Computed values

Within DFT-LDA, PtNiGeSi (Pmm2) is found to have a density of states within about 0.2 eV of the Fermi level of 0.236 states/eV per atom and a mean Fermi velocity of 6.391 10⁵ m/s.
Within mBEEF, Ti4InSiN2 (#187) is found to have a density of states within about 0.2 eV of the Fermi level of 0.498 states/eV per atom.
LaPdAs (P63/mmc) was studied in HSE06 hybrid DFT, where its density of states within about 0.2 eV of the Fermi level equals 0.225 states/eV per atom.
Zr2AlC (#194) (fixed Ta2AlC cell) was studied in DFT (PBEsol), where its density of states within about 0.2 eV of the Fermi level equals 0.707 states/eV per atom.
CaZn3Ga (#107) (fixed SrZn3Ga cell) was studied in WC, where its density of states within about 0.2 eV of the Fermi level equals 0.404 states/eV per atom.
Within r²SCAN+D3(BJ)-ATM, WRuAg2 (#40) is found to have a density of states within about 0.2 eV of the Fermi level of 0.507 states/eV per atom.
Within SCAN, Ti2NbAl5 (#139) is found to have a density of states within about 0.2 eV of the Fermi level of 0.556 states/eV per atom.
Within HSE06 hybrid DFT, NbNi4Ga (#12) (remark: doubtful: it relaxed to a cell whose proportions differ from the given one's by over 8%) is found to have a density of states within about 0.2 eV of the Fermi level of 0.451 states/eV per atom, a shear modulus (Hill average) of 49.96 GPa, a Young's modulus (Hill average) of 138.0 GPa, a Poisson's ratio (Hill average) of 0.381, a longitudinal speed of sound in a polycrystal of 5.366 km/s and a transverse speed of sound in a polycrystal of 2.351 km/s.